Compound & Space group & Functional & Result \\
\hline
trigonal Ni2ScCaAs2 & No. 164 & r²SCAN & density of states within about 0.2 eV of the Fermi level 0.603 states/eV per atom; Drude plasma energy (mean over directions) 3.585 eV; Drude plasma energy (in the basal plane) 4.319 eV; Drude plasma energy (along c) 1.120 eV; resistivity times mean free path, ρλ (mean over directions) 19.24 10⁻¹⁶ Ω m²; resistivity times mean free path, ρλ (in the basal plane) 14.11 10⁻¹⁶ Ω m² \\
tetragonal InZrLa2O & No. 123 & HSE06 & density of states within about 0.2 eV of the Fermi level 0.855 states/eV per atom \\